{"formula": "clean monoclinic HfO2(-111) surface", "case": "S atom (in SH; bonded to H, and to Hf of the surface) of reacted H2S (split into SH (on Hf) and H (on O)), adsorption density 0.76 nm⁻²", "xc": "HSE06 ΔSCF on r2SCAN+rVV10 geometries", "remark": "its lab check passed, but had no case like this; other products may be lower", "core-level S 2p3/2 binding energy (from the vacuum level of the adsorbate-free surface, calibrated to one measured line) [eV]": 166.78}
{"formula": "NH3-mediated Ge–Si bond scission in the SiGe model cluster Ge(SiH3)(OH)2-SiH3 in water", "case": "direct reaction in 1 M etchant without forming an adduct, 3 extra explicit solvent waters", "xc": "ωB97M-V/SMD//B3LYP-D4", "remark": "this method missed its lab check; no saddle was found, so a constrained structure stands in for it", "Gibbs energy of the first transition state relative to the separated reactants (Ge-N forms and Ge-Si breaks, 25 °C) [kJ/mol]": 140.3}
{"formula": "an O vacancy holding one H in amorphous In-Ga-Zn oxide (In:Ga:Zn = 2:3:1)", "case": "mean over 7 sites with 1 In + 2 Ga around the site", "xc": "HSE06", "remark": "a learned potential made the glass; not checked against measurements; in r2SCAN it would probably ionise first at some sites", "lowest single-hop barrier (charge +1, from H on metal to a hydroxyl) [eV]": 1.21}
{"formula": "one Sc atom on free-standing graphene with a Stone-Wales defect", "xc": "rev-vdW-DF2 on r2SCAN+rVV10 geometries", "remark": "not checked against measurements", "barrier to pass through the sheet from where it lands [eV]": 4.58}
{"formula": "Ga dangling bond (backed by three N) with Si in place of the Ga near the interface of Al2O3 on Al0.25Ga0.75N(0001)", "case": "Al2O3/Al0.25Ga0.75N interface 1, gallium-polar (0001) orientation of the Al0.25Ga0.75N, 0.8 Å into the Al0.25Ga0.75N", "xc": "TASK", "remark": "one site in one model; the same calculation in HSE06 missed its lab check", "transition level above valence band of Al0.25Ga0.75N (+1/0) [eV]": 2.49}
{"formula": "amorphous mixed oxide of indium, gallium and zinc in the atomic proportions 1:3:6", "case": "O atom (bonded to 2 In and 2 Zn; 3.88 Å from the defect) at interstitial H (charge +1; as a hydroxyl; nearest metals Ga at 2.4 Å, Zn at 2.4 Å, Zn at 2.6 Å, Ga at 3.2 Å and Zn at 3.4 Å)", "xc": "r2SCAN", "remark": "not checked against measurements; a learned potential made the glass; without the cell's charged background, about 0.2 eV higher per unit of positive charge; with the core hole its sign may differ", "initial-state O 1s binding-energy shift (relative to its element's mean in the defect-free film) [eV]": 0.06, "initial-state O 1s binding-energy shift (relative to the same atom without the defect) [eV]": 0.18}
{"formula": "α-quartz silicon dioxide", "case": "Al interstitial", "xc": "G0W0 from r2SCAN + r2SCAN relaxation energies", "remark": "a lower state may be missing; an unsure finite-size correction; the host's gap may be too narrow; the carriers probably lie mostly on the host's atoms; not converged with the cell's size; not checked against measurements", "transition level above valence band (+3/+1) [eV]": 4.32}
{"formula": "gas-phase reaction GeMe3(OEt) → GeMe3(OH) + C2H4", "xc": "PBE0-D3(BJ)", "remark": "not checked against measurements", "reaction enthalpy at 298 K [kJ/mol]": 69.5, "reaction entropy at 298 K and 1 bar [J/(mol K)]": 161}
{"formula": "amorphous InGaZnO4", "case": "In atom (bonded to 5 O; 3.52 Å from the defect) at interstitial H (charge -1; as H on metal; nearest metals Ga at 1.6 Å, Zn at 1.8 Å, Ga at 2.9 Å, In at 3.0 Å and Ga at 3.2 Å)", "xc": "r2SCAN", "remark": "not checked against measurements; a learned potential made the glass; usually not the lowest form at this charge; without the cell's charged background, about 0.2 eV higher per unit of positive charge; with the core hole its sign may differ", "initial-state In 1s binding-energy shift (relative to its element's mean in the defect-free film) [eV]": -0.20, "initial-state In 1s binding-energy shift (relative to the same atom without the defect) [eV]": -0.21}
{"formula": "amorphous Al2O3 with 7.2 OH per nm²", "case": "inhibitor layer of ethanethiol (bound by EtSH + OH* → C2H5S* + H2O), 1.11 nm² cell", "xc": "rev-vdW-DF2//r2SCAN+rVV10", "remark": "r2SCAN+rVV10 missed its lab check on layers' densities and losses; one patch of a glass that a learned potential made; the full layer is unfavourable at 200 °C and 100 Pa; the slab has a lower form", "saturation coverage (until sites run out or further molecules gain over 0.5 eV less than the first) [molecules per nm²]": 4.5}
{"formula": "aqueous cleavage of the Si-Si bond of SiH3-SiH3 (a cluster model of silicon) by F⁻ with NH4⁺", "case": "microsolvated by 3 additional H2O, c(preassociated etchant) = 1 mol/L, associative path", "xc": "ωB97M-V/C-PCM//B3LYP-D4", "remark": "this method missed its lab check; rough, as its top isn't a saddle", "Gibbs energy barrier at 25 °C (largest rise from the reactants or any minimum reached first) [kJ/mol]": 91.1, "log10 of the Eyring rate per bond in s⁻¹ (25 °C, 1 mol/L of preassociated etchant)": -3.2}
{"formula": "the aqueous cleavage of the Si-C bond of SiF3-CH3 (a cluster model of a low-k organosilicate) by water", "case": "3 further explicit waters, in pure water, an alternative to the lowest path found, associative path", "xc": "ωB97M-V/SMD//B3LYP-D4", "remark": "this method missed its lab check", "Gibbs energy barrier at 25 °C (largest rise from the reactants or any minimum reached first) [kJ/mol]": 153.8}